Simulation summary

Within SCAN+rVV10, intermetallic Cu3In2 in C2/m, #12 is found to have a density of states within about 0.2 eV of the Fermi level of 0.279 states/eV per atom. Within GGA-PBEsol, NbPt2Al in P4/mmm is found to have a density of states within about 0.2 eV of the Fermi level of 0.651 states/eV per atom, a mean Fermi velocity of 4.147 10⁵ m/s, a shear modulus (Hill average) of 81.77 GPa, a Young's modulus (Hill average) of 219.3 GPa, an elastic constant C11 of 309.7 GPa and an elastic constant C12 of 161.5 GPa. Ni3In2Sb in P6/mmm was studied in GGA-PBEsol, where its density of states within about 0.2 eV of the Fermi level equals 0.672 states/eV per atom, its shear modulus (Hill average) equals 48.05 GPa, its Young's modulus (Hill average) equals 127.6 GPa, its elastic constant C11 equals 191.7 GPa, its elastic constant C12 equals 118.9 GPa and its elastic constant C13 equals 70.44 GPa. SeSn3Te5 in R3, #146 was studied in rev-vdW-DF2, where its density of states within about 0.2 eV of the Fermi level equals 0.579 states/eV per atom. Within BLYP, RuGe2 (ruthenium germanide) in C2/m, #12 (-1% [100] uniaxial strain) is found to have a density of states within about 0.2 eV of the Fermi level of 0.370 states/eV per atom, an energy relative to the unstrained cell of 1.176 meV/atom and a uniaxial stress, positive in tension of -1.941 GPa. C4GeMoW2 in P3m1, #156 (+1% (11-20) biaxial strain) was studied in AM05, where its density of states within about 0.2 eV of the Fermi level equals 0.509 states/eV per atom. Ag2GaLa2Si in P3m1, #156 was studied in HSE, where its density of states within about 0.2 eV of the Fermi level equals 0.540 states/eV per atom. intermetallic Ta4Mo3 in R-3m, #166 was studied in AM05, where its density of states within about 0.2 eV of the Fermi level equals 0.737 states/eV per atom. Hf2VSi2Ge in Cmmm was studied in N12, where its density of states within about 0.2 eV of the Fermi level equals 0.745 states/eV per atom. Sc2HfInC (scandium hafnium indium carbide) in P4/mmm, #123 (+1% [110] uniaxial strain) was studied in vdW-DF-cx, where its density of states within about 0.2 eV of the Fermi level equals 0.409 states/eV per atom, its energy relative to the unstrained cell equals 1.172 meV/atom and its uniaxial stress, positive in tension equals 2.022 GPa. InCrO2 (indium chromium oxide) in R-3m, #166 (+1.5% (11-20) biaxial strain) was studied in PBEsol+SOC, where its density of states within about 0.2 eV of the Fermi level equals 0.320 states/eV per atom, its largest spin moment on one atom equals 2.779 μB and its largest orbital moment on one atom, in size equals 0.034 μB. intermetallic BaCa2Al in P4/mmm, #123 was studied in HISS+SOC, where its density of states within about 0.2 eV of the Fermi level equals 0.886 states/eV per atom and its mean Fermi velocity equals 3.563 10⁵ m/s.